We ran r2SCAN+rVV10 on TiNb₃Te₆ (titanium niobium telluride) (P6₃22, hexagonal) and found that its magnetization M is 0.11 μ_B/atom.
We ran r2SCAN meta-GGA on GdAg₂InO₄ (gadolinium silver indium oxide) (P3̄m1, trigonal) and found that its largest local spin moment inside an integration sphere is 6.83 μB.
When EuNaO₉P₃ (P1̄, triclinic) is calculated with r2SCAN meta-GGA, the me* (DOS) is 0.32 m_e, the NC (300 K) is 4.6e+18 per cm³, the E(next same-spin CB) − E(lowest CB) is 1.51 eV, the exchange splitting between the conduction band minima of the two spin channels is 0.12 eV, the density of states effective mass of holes is 42 m_e and the effective density of states for holes at T = 300 K is 6.8e+21 per cm³.
We ran r2SCAN with spin–orbit coupling on K₂MgCdAs₂ (potassium magnesium cadmium arsenide) (P4̄m2, tetragonal) and found that its magnitude of the valence-band spin splitting is 0.00 meV and its spin-splitting energy ΔE (CB) is 0.00 meV.
We ran r2SCAN meta-GGA on intermetallic MgPd₄Zn₂Sn (P4/mmm, tetragonal) and found that its calculated E_gap is 0.00 eV.
We ran r2SCAN+rVV10 on Mg₃CdI₈ (magnesium cadmium iodide) (R3̄m, rhombohedral) and found that its formation energy per atom is -1.09 eV atom⁻¹.
We ran r2SCAN+U on SrMo3O6(PO4)2 (P21/m) and found that its effective density of states for holes at T = 300 K is 4e+20 per cm³, its spacing between the uppermost valence band and the next one of like spin is 0.00 eV and its splitting between the highest spin-up and highest spin-down valence states is 0.17 eV.
When LaNi₄Si₄ (lanthanum nickel silicide) (I4/m, tetragonal) is calculated with r2SCAN meta-GGA, the lanthanum electric field gradient (Vzz) is 12.1 ×10²¹ V/m², the La-site field-gradient asymmetry parameter is 0.00, the La NQCC (absolute value) is 60.1 MHz, the max. NQR freq. (La) is 12.9 MHz, the nickel electric field gradient (Vzz) is -0.61 ×10²¹ V/m² and the Ni-site field-gradient asymmetry parameter is 0.92.
When Ti2AuZn (P4/mmm) is calculated with r2SCAN meta-GGA, the 3d-projected local density of states at the Fermi level per eV per titanium atom is 0.90, the 5d-projected local density of states at the Fermi level per eV per gold atom is 0.11 and the 3d-projected local density of states at the Fermi level per eV per zinc atom is 0.016.
We ran r2SCAN+rVV10 on C₁₃H₁₀O₃ (P1̄, triclinic) and found that its distance to the convex hull is 202 meV per atom, its crystal binding energy relative to isolated atoms is 5.30 eV atom⁻¹ and its density ρ is 1.51 g/cm^3.
When Rb₂PdF₄ (rubidium palladium fluoride) (P4/mmm, tetragonal) is calculated with r2SCAN meta-GGA, the me* (DOS) is 8.7 m_e, the NC (300 K) is 6.5e+20 per cm³, the gap to the next-higher conduction band is 3.15 eV, the effective mass (holes) is 1.9 m_e, the density of states effective mass of holes is 8.3 m_e and the effective density of states for holes at T = 300 K is 6e+20 per cm³.
We ran r2SCAN meta-GGA on CSbScY₂ (P4/mmm, tetragonal) and found that its ε2 at 0.5 eV excluding the intraband (Drude) term is 15, its ε2 at 0.75 eV excluding the intraband (Drude) term is 14, its ε2 at 1 eV excluding the intraband (Drude) term is 23, its ε2 at 1.25 eV excluding the intraband (Drude) term is 14, its ε2 at 1.5 eV excluding the intraband (Drude) term is 15 and its ε2 at 2 eV excluding the intraband (Drude) term is 7.8.
We ran r2SCAN with spin–orbit coupling on Ag₃FeF₇ (silver iron fluoride) (Cm, monoclinic) and found that its Fe orbital moment for magnetization along [1 0 0.80] is 0.010 μB and its Fe orbital moment for magnetization along the b axis is 0.008 μB.
When intermetallic Rh₆GaAl₅ (Cmmm, orthorhombic) is calculated with r2SCAN meta-GGA, the Drude plasma energy ħΩ_p is 4.96 eV, the rms electron group velocity at EF is 7.40 ×10⁵ m/s, the product of electrical resistivity ρ and carrier mean free path λ is 17.3 ×10⁻¹⁶ Ω m², the minimum plasma frequency is 4.76 eV, the maximum plasma frequency is 5.07 eV and the best-axis ρλ is 16.5 ×10⁻¹⁶ Ω m².
We ran r2SCAN+rVV10 on Mo₃S₆Se₂W (P6̄m2, hexagonal) and found that its mean Bader effective charge QB of W is 1.13 e, its mean Bader effective charge QB of Mo is 1.32 e, its mean Bader effective charge QB of Se is -0.56 e and its mean Bader effective charge QB of S is -0.66 e.
We ran r2SCAN meta-GGA on Zr3Ni2Ru (P4/mmm) and found that its maximum ρλ over the transport axes is 14.8 ×10⁻¹⁶ Ω m².
We ran r2SCAN meta-GGA on PdCd2Ga (P63/mmc) and found that its mean Bader effective charge QB of Pd is -0.78 e, its mean Bader effective charge QB of Cd is 0.26 e and its mean Bader effective charge QB of Ga is 0.26 e.
When BaGa₂Te₄ (barium gallium telluride) (I422, tetragonal) is calculated with r2SCAN+rVV10, the calculated Eg^dir (with SOC) is 1.05 eV.
When PdSbSi (P2₁/c, monoclinic) is calculated with r2SCAN meta-GGA, the ε2 at 0.5 eV excluding the intraband (Drude) term is 19, the ε2 at 0.75 eV excluding the intraband (Drude) term is 25, the ε2 at 1 eV excluding the intraband (Drude) term is 28, the ε2 at 1.25 eV excluding the intraband (Drude) term is 28, the ε2 at 1.5 eV excluding the intraband (Drude) term is 28 and the ε2 at 2 eV excluding the intraband (Drude) term is 36.
When intermetallic Ca₄Au (Fdd2, orthorhombic) is calculated with r2SCAN meta-GGA, the nearest-neighbour Ca–Au distance is 2.89 angstrom.
When intermetallic Zr₂Tc (Cmcm, orthorhombic) is calculated with r2SCAN meta-GGA, the mean Bader effective charge QB of Zr is 0.89 e and the mean Bader effective charge QB of Tc is -1.77 e.
We ran r2SCAN meta-GGA on Y₂Zn₃Ge₄ (yttrium zinc germanide) (Cmce, orthorhombic) and found that its atomic volume is 18.7 Å3/atom.
When Tl₄Mg₃MnF₁₂ (thallium magnesium manganese fluoride) (Im3̄m, cubic) is calculated with r2SCAN+U, the magnitude of ms(Mn) with SOC is 4.29 μB and the total ms (with SOC) is 5.00 μB per formula unit.
When Na₃PbIn₃O₈ (sodium lead indium oxide) (R3̄m, rhombohedral) is calculated with r2SCAN shifted to the HSE06 gap, the long-wavelength index of refraction is 1.90, the optical dielectric constant is 3.62, the index of refraction at 589 nm is 1.96, the birefringence in the long-wavelength limit is 0.104, the optical birefringence at 589 nm is 0.111 and the Abbe no. is 22.